Simulation summary

PBEsol with a finer k-mesh on r2SCAN+rVV10 geometries run on a shorted capacitor of polar (Pca21) Hf0.5Zr0.5O2 (001) between W(110) electrodes, 8 cation planes thick, ordered alloy, bcc W strained to fit the film, abrupt single-domain model, polarization counted from cubic fluorite (remark: the same calculation in r2SCAN+rVV10 missed its lab check; includes any change in the interface's bonding) finished: ferroelectric modulation of the electron barrier height (polarisation away from minus towards the electrode) = -0.23 eV
r2SCAN+rVV10 run on a shorted capacitor of tetragonal (P4mm) KNbO3 (001) between Al(001) electrodes, 16 cation planes thick, ending in NbO2 below and KO above, fcc Al strained to fit the film, abrupt single-domain model, at the top electrode (remark: this method missed its lab check; an electrode reconstructed; sensitive to the k-mesh; carriers spilled into the film in r2SCAN+rVV10, so barriers and fields reflect a pinned band edge, not the interface; includes any change in the interface's bonding) finished: ferroelectric modulation of the electron barrier height (polarisation away from minus towards the electrode) = 0.29 eV, thick-film-scaled ΔΦ_B for electrons (P away from electrode − P toward electrode) = 0.38 eV, effective screening length λ_eff = 0.044 angstrom
r2SCAN+rVV10 run on ferroelectric Pca2_1 Hf₀.₅Zr₀.₅O₂(111) film sandwiched between Ru(0001) electrodes under short-circuit conditions, 6 cation planes thick, ordered alloy, hcp Ru strained to fit the film, abrupt single-domain model, polarization counted from cubic fluorite, with 1 O added for each outermost cation at its top interface, at the top electrode (remark: this method missed its lab check; includes any change in the interface's bonding) finished: ferroelectric modulation of the electron barrier height (polarisation away from minus towards the electrode) = 0.01 eV, thick-film-scaled ΔΦ_B for electrons (P away from electrode − P toward electrode) = 0.01 eV, effective screening length λ_eff = 0.002 angstrom
LDA on r2SCAN+rVV10 geometries run on a shorted capacitor of tetragonal (P4mm) PbZr0.5Ti0.5O3 (001) between SrO-ended SrNbO3(001) electrodes, 17 cation planes thick, ending in (Zr,Ti)O2, ordered alloy, cubic perovskite SrNbO3 strained to fit the film, abrupt single-domain model (remark: the same calculation in r2SCAN+rVV10 missed its lab check; sensitive to the k-mesh; carriers spilled into the film in r2SCAN+rVV10, so barriers and fields reflect a pinned band edge, not the interface; includes any change in the interface's bonding) finished: ferroelectric modulation of the electron barrier height (polarisation away from minus towards the electrode) = 0.77 eV